When the aqueous-phase reaction of HF₂⁻ with the hydrogen-terminated Si9 cluster of Si(100) that cleaves the SiF-Si bond under the surface dimer (explicit solvation by 3 further H2O, 1 mol dm⁻³ etchant, by an associative mechanism) is calculated with ωB97M-V/SMD//B3LYP-D4 (remark: this method missed its lab check; in ωB97M-V/SMD it lies below a neighboring minimum, so is no barrier from that side), the Gibbs energy of the fourth transition state relative to the separated reactants (2 H transfers, 25 °C) is 40.9 kJ/mol.

When InP(100)-(2×2), ending in P dimers with one H each is calculated with r2SCAN ΔSCF on r2SCAN+rVV10 geometries (remark: its lab check passed, but had no case like this), the core-level P 2p3/2 binding energy (interior line, about 6 Å deep, from the vacuum level, calibrated to one measured line) is 133.17 eV.

When the reaction 16/3 RuAl(s) + [RuCl2(CO)3]2(g) → 2 Al2O3(s) + 4/3 AlCl3(s) + 22/3 Ru(s) + 6 C(s) is calculated with rev-vdW-DF2 (remark: this method missed its lab check, putting depositions too far uphill), the electronic reaction energy is -20.79 eV, the reaction free energy with each gas at 1 bar (200 °C) is -18.27 eV, the reaction free energy with each gas at 1 bar (300 °C) is -17.77 eV and the reaction free energy with each gas at 1 bar (400 °C) is -17.25 eV.

When an interstitial O2 molecule in amorphous In-Ga-Zn oxide (In:Ga:Zn = 1:3:2) (mean over sites beside voids) is calculated with DFT-r2SCAN (remark: a learned potential made the glass; not checked against measurements, and a related check on crystals missed), the effective correlation energy U is 0.02 eV.

When an In atom (with a share of the trapped electrons; neighbours O at 2.16, 2.16, 2.16 and 2.25 Å; nearest metal Zn at 2.87 Å; 1.77 Å from the defect) at an O vacancy (charge 0; the missing O was bonded to 2 In and 2 Zn; nearest metals Zn at 1.7 Å, In at 1.8 Å, In at 2.1 Å, Zn at 2.9 Å and Zn at 3.5 Å) in amorphous In-Zn oxide (In:Zn = 1:2) is calculated with DFT-r2SCAN (remark: such values missed their lab check, which had only other elements; a learned potential made the glass; it may ionize in a larger cell), the quadrupole coupling C_Q of ¹¹⁵In is 158 MHz and the field-gradient asymmetry η is 0.34.

When Rh(acac)3 on Rh(111) (acac: acetylacetonate) is calculated with optB88-vdW//rev-vdW-DF2 (remark: the same calculation in rev-vdW-DF2 missed its lab check on binding energies), the harmonic free energy of adsorption at 10 Pa (200 °C) is -0.79 eV, the harmonic free energy of adsorption at 10 Pa (300 °C) is -0.41 eV and the harmonic free energy of adsorption at 10 Pa (400 °C) is -0.03 eV.

We ran r2SCAN on HSE06 geometries on the point defect O_N in Si₂N₂O (Cmc2₁) (charge 0, spin 1/2, about C1 symmetry, nucleus: O with 2 Si at 1.62 Å, 3.48 Å from the atom with the most spin) (remark: this charge is never the stable one) and found that its quadrupole coupling eQVzz/h of ¹⁷O is -5.22 MHz and its net spin on the atom (in its Voronoi cell) is 0.036 electrons.

When the etch step F(g) → F (on its neighbour Si), with none of the surface's bonds parted (the first reaction of F• near the Ge-Si back bond of (*Si)2(*SiF)GeF) on F-terminated Si₀.₅Ge₀.₅(100)-(2×1) surface with one F per dimer atom (at a site where one Si atom starts bonded to Si at 2.35, Ge at 2.39, Ge at 2.40, Ge at 2.40 Å, 1.22 nm² cell) is calculated with r2SCAN+rVV10 (remark: this method missed its lab check on barriers; another bond may react more easily; no saddle was found; one random arrangement of the alloy; semilocal DFT tends to lower or remove radicals' barriers), the activation barrier (from the start of the path) is 0.00 eV.

We ran r2SCAN+rVV10 on W_4 on Si(111):CH₃, one CH₃ per outermost Si atom (most stable cluster geometry obtained, surface reaction not included) (remark: this method missed its lab check; may include a change of the surface itself; rests on an intact structure that is metastable against reacting with the surface; the program warned about an electronic state) and found that its energy to detach one atom as an isolated adatom is 5.15 eV.

We ran ωB97X-D3(BJ) on gaseous Ge(CH2Ph)Cl3 (name: (benzyl)trichlorogermane) and found that its Hirshfeld charge on the Ge atom is 0.42 e, its Hirshfeld charge on the benzyl ligand is 0.00 e and its Hirshfeld charge on each Cl atom is -0.15 e.

When the gas-phase reaction Ir(hfac)(chd) → Ir(chd) + hfac (chd: 1,3-cyclohexadiene, hfac: hexafluoroacetylacetonato) is calculated with ωB97M(2)//PBE0-D3(BJ) (remark: not checked against measurements), the bond dissociation enthalpy at 298 K is 549.0 kJ/mol.

When Ge on C's site in 4H-SiC (P63mc) (on the 2b site with 4 Si neighbours at a mean 1.88 Å) is calculated with DFT-HSE06 (remark: a charge may not be stable), the highest stable charge is 2 e.

We ran HSE06 on r2SCAN geometries on an O atom (bonded to 3 In; 3.43 Å from the defect) at interstitial H (charge -1; as H on metal; nearest metals In at 1.8 Å, Ga at 3.0 Å, Ga at 3.0 Å, In at 3.0 Å and Zn at 3.1 Å) in underdense amorphous InGaZnO₄ of density 4.75 g/cm³ (remark: such values missed their lab check; a learned potential made the glass; usually not the lowest form at this charge) and found that its quadrupole coupling C_Q of ¹⁷O is 5.31 MHz.

We ran rev-vdW-DF2 on the reaction Hacac* → acac* + H* on Si-terminated CoSi2(111) (Hacac: acetylacetone (enol), acac: acetylacetonate) (remark: this method missed its lab check) and found that its activation barrier from the adsorbed reactant is 0.57 eV and its energy of the transition state relative to the gas-phase reactant is -0.31 eV.

We ran DFT-r2SCAN on the Σ11(113)[11̄0] STGB in bcc Nb (remark: not checked against measurements) and found that its work of separation is 3.99 J/m².

We ran PW6B95-D3(BJ)//ωB97X-D3(BJ) on the product adduct in the gas-phase ligand-exchange reaction of MoOF₄ with Si₂H₆ to give MoH(O)F₃ and SiH₃SiH₂F (in the singlet electronic state) (remark: not checked against measurements) and found that its enthalpy at 298 K relative to the separated reactants is -38.7 kJ/mol.

We ran r2SCAN-D4//ωB97X-D3(BJ) on the gas-phase dissociation WO2H(OiPr) → WO2(OiPr) + H (remark: not checked against measurements) and found that its bond dissociation energy at 0 K is 3.42 eV.

We ran transition-state theory with Eckart tunneling on PBE0-D3(BJ)//ωB97X-D3(BJ) on the gas-phase reaction Ru(C2H5)Cp(CO) + Si(OH)3(Si(OH)3) → Ru(Si(OH)3)2(C2H5)Cp(CO) (second reactant: a molecular model of an oxygen vacancy, which is an Si-Si bond; surface modeled: silica) (remark: not checked against measurements) and found that its log10 of the rate constant in cm³ molecule⁻¹ s⁻¹ (100 °C, high-pressure limit) is -26.8, its log10 of the rate constant in cm³ molecule⁻¹ s⁻¹ (200 °C, high-pressure limit) is -24.9, its log10 of the rate constant in cm³ molecule⁻¹ s⁻¹ (300 °C, high-pressure limit) is -23.5 and its log10 of the rate constant in cm³ molecule⁻¹ s⁻¹ (400 °C, high-pressure limit) is -22.6.

When coherently strained Fe on Ru(0001) is calculated with r2SCAN+rVV10 (remark: this method missed its lab check on wetting), the energy per atom to add monolayer 1 from the unstrained bulk metal (negative if it wets) is 0.10 eV, the energy per atom to add monolayer 2 from the unstrained bulk metal is -0.04 eV, the energy per atom to add monolayer 3 from the unstrained bulk metal is 0.15 eV, the change in surface energy from the first monolayer, against the bulk metal is 0.25 J/m², the binding energy per atom of the first monolayer against free atoms (positive if bound) is 4.79 eV and the energy per atom to bury the first monolayer under the substrate's top layer is 0.19 eV.

We ran HSE06 on r2SCAN+rVV10 geometries on a vacancy on the O sublattice at the 180° ferroelectric domain wall on (100) in polar orthorhombic (Pca2₁) HfO₂ (with the tetragonal pattern reversed and the polar layers in register, charge 0, defect at (0.25, 0.25, 0.25) of the non-polar parent's cell, 4-fold O site, one defect per 51 Å² of wall) (remark: not checked against measurements) and found that its binding energy to the wall (positive if they attract) is 0.099 eV and its size of its energy difference between the two domains is 0.001 eV.

We ran harmonic transition-state theory on rev-vdW-DF2 on the reaction between adsorbed Al(CH₃CH(CH₂)CH₃)3Cl and adsorbed RhCl₂ that produces adsorbed Al(CH₃CH(CH₂)CH₃)2Cl and adsorbed Rh(CH₃CH(CH₂)CH₃)Cl₂ on RhAl(110) terminated by aluminum and rhodium (remark: this method missed its lab check on barriers; a much lower path may exist; further bonds break past the saddle) and found that its log10 of the forward rate constant in s⁻¹ (200 °C, per site at unit coverages) is -0.1, its log10 of the forward rate constant in s⁻¹ (300 °C, per site at unit coverages) is 2.2 and its log10 of the forward rate constant in s⁻¹ (400 °C, per site at unit coverages) is 3.9.

We ran r2SCAN+rVV10 on one Cl2 molecule in amorphous Si₄₂C₁₀O₆₄ cell representing H-free SiOC with 9 at.% C (at rest in the lowest-energy site of one cell, centered 3.19 Å from the nearest atom of the pristine glass, shortest contact Cl–O 3.22 Å) (remark: the glass is a bond-switching model; for the intact gas, which may also react with the glass) and found that its Bader charge of the molecule is 0.01 e, its bond length in the molecule is 1.984 Å, its largest displacement of an atom of the glass is 0.02 Å and its strain energy of the glass is 0.00 eV.

When cobalt substituted on the Al sublattice at the symmetric (101)[010] tilt grain boundary in θ-CuAl₂ (areal solute density 4.34 atoms/nm²) is calculated with PBEsol + Landauer transport (remark: the same calculation in r2SCAN missed its lab check on pure metals' clean boundaries; a lower structure of the clean boundary exists; what a magnetic solute adds depends strongly on the functional; the functionals differ on the solute's moment; may not be converged; its magnetic state is unsure), the specific resistance of one spin channel alone (spin up) is 1.81 fΩ m² and the specific resistance of one spin channel alone (spin down) is 1.81 fΩ m².

We ran DFT-r2SCAN on an unsupported (110) film with a thickness of 0.61 nm, made of NiAl (Pm3̄m) (slab of 3 atomic layers, ordered O adlayer (8.6 atoms/nm²) on the top surface) and found that its height of O above the film's highest atom is 0.79 Å, its shortest distance from adsorbed O to Al is 1.77 Å and its shortest distance from adsorbed O to Ni is 1.95 Å.

We ran ωB97M-V//ωB97X-D3(BJ) on the gas-phase dissociative electron attachment e⁻ + GeBr3I → GeBr3 + I⁻ (remark: not checked against measurements) and found that its thermochemical threshold energy at 0 K is -0.61 eV.

When an In atom (bonded to 6 O; 2.65 Å from the defect) at interstitial H (charge -1; as a hydroxyl; nearest metals In at 2.3 Å, In at 2.5 Å, Zn at 2.5 Å, In at 2.6 Å and In at 2.8 Å) in amorphous oxide with a metal composition of In:Ga:Zn = 4:2:3 is calculated with DFT-r2SCAN (remark: not checked against measurements; a learned potential made the glass; metals trap two of the electrons, and in HSE06 such forms are almost never as stable as charge +1; without the cell's charged background, about 0.2 eV higher per unit of positive charge; with the core hole its sign may differ), the initial-state In 1s binding-energy shift (relative to its element's mean in the defect-free film) is 0.32 eV and the initial-state In 1s binding-energy shift (relative to the same atom without the defect) is 0.26 eV.

We ran RPBE + harmonic transition-state theory on rescaled r2SCAN geometries and vibrations on interstitial oxygen diffusion in TiAlN₂ (I4₁/amd) (O on the N site with that atom kicked out in the ground state, along the fastest diffusion direction, in the (001) plane) (remark: not checked against measurements; most of the impurity would be trapped at vacancies, so a measured diffusivity would be lower) and found that its log10 of the diffusivity in m²/s (100 °C) is -36.3, its log10 of the diffusivity in m²/s (400 °C) is -23.3, its log10 of the diffusivity in m²/s (800 °C) is -17.2, its activation energy of diffusion (Arrhenius slope at 400 °C) is 2.17 eV and its log10 of the diffusion prefactor D0 in m²/s (400 °C) is -7.1.

We ran HSE06 on r2SCAN+rVV10 geometries on Ca+Ge co-substituted rocksalt AlN (cation-site fractions: 12.5% Ca, 12.5% Ge) (stress-free, Al₃₆Ca₆Ge₆N₄₈ SQS supercell, one configuration) (remark: this method missed its lab check) and found that its calculated band gap (counting any defect levels) is 2.76 eV.

When the reaction O-H* + PCl3 → O-PCl2* + HCl on methyl-functionalized amorphous SiO₂ (model of SiOCH) with 2.8 Si-CH₃/nm² and 1.4 OH/nm² (1.45 nm² periodic slab model) is calculated with r2SCAN+rVV10 (remark: one patch of a glass that a learned potential made; the slab may have a lower form), the Bader charge of the reacting O atom at the transition state is -1.39 e, the Bader charge of the reacting H atom at the transition state is 0.64 e, the Bader charge of the reacting P atom at the transition state is 1.47 e and the Bader charge of the reacting Cl atom at the transition state is -0.53 e.

We ran HISS on a defect of charge +2 consisting of holes self-trapped as a peroxide in an amorphous oxide of indium, gallium and zinc in the atomic ratio 10:1:1 (on atoms within a few Å of an O site at the top of the valence band, originally bonded to Ga at 1.90 Å, Zn at 2.07 Å, In at 2.20 Å, In at 2.27 Å) (remark: a learned potential made the glass; not checked against measurements, and a related check on crystals missed; a single hole may be bound too weakly; one site in one model) and found that its effective correlation energy U is -1.33 eV.

We ran ωB97X-D3(BJ) on gaseous WCl4Br⁻ (triplet, anion of: bromotetrachlorotungsten) and found that its Hirshfeld charge on the W atom is 0.33 e, its least positive Hirshfeld charge on one Cl atom is -0.35 e, its most positive Hirshfeld charge on one Cl atom is -0.20 e, its Hirshfeld charge on the Br atom is -0.36 e, its Hirshfeld spin population on the W atom is 1.57 and its lowest Hirshfeld spin population on one Cl atom is 0.06.

We ran DFT-HSE06 on an O vacancy with 2 added F near the a-SiO₂/a-InGaZnO₄ interface (model 2) (within non-crystalline InGaZnO₄, 0.5 Å from interface no. 2) (remark: one site in one model; shallow levels aren't counted) and found that its stable charge across the gap of amorphous InGaZnO4 is 0.00 e.